rhombohedral Sn2Si3CGe4 [No. 160] ((0001) in-plane biaxial strain of -1.5%) was studied in DFT-PBEsol, where its mean density of states in a window of roughly ±0.2 eV centred on EF equals 0.111 states/eV per atom, its strain energy per atom equals 4.927 meV per atom and its average in-plane normal stress (+ tensile, − compressive) equals -2.480 GPa.

Within DFT-r2SCAN, Ba3ZrTi2O9 [P4/mmm] (+3% shear strain between [100] and [001]) (remark: doubtful) is found to have an orientationally averaged effective hole mass (harmonic average) of 1.334 m_e.

Within MS2, hexagonal TaWSe2Te2 [No. 187] is found to have a mean density of states in a window of roughly ±0.2 eV centred on EF of 0.497 states/eV per atom.

rhombohedral SnSi6C4Ge3 [No. 160] was studied in GFN1-xTB (tight binding) (remark: doubtful: it relaxed to a cell whose proportions differ from the given one's by over 8%), where its theoretical electronic band gap equals 0.0 eV.

Within DFT-PBEsol, trigonal GaAl3As4 [No. 164] ((11-20) in-plane biaxial strain of -1.2%) is found to have an εzz (z normal to the (11-20) plane) of 1.320 %.

monoclinic B6N5P [No. 8] ((001) in-plane biaxial strain of +2.4%) was studied in GFN1-xTB (tight binding) (remark: doubtful), where its me* equals 1.98 m_e.

trigonal GaAlSb2 [No. 156] ([1-100] axis strained uniaxially by +0.5%) was studied in DFT (LDA), where its cell length a equals 4.309 Å, its c-axis lattice parameter equals 7.078 Å, its D_calc equals 4.980 g/cm^3, its ⟨dNN⟩ equals 2.635 Å, its minimum first-shell distance around Al equals 2.640 Å and its longest center-to-vertex distance in the Al coordination polyhedron equals 2.665 Å.

elpasolite Cs2KInF6 [No. 225] was studied in DFT (LDA), where its volume equals 19 Å^3/atom.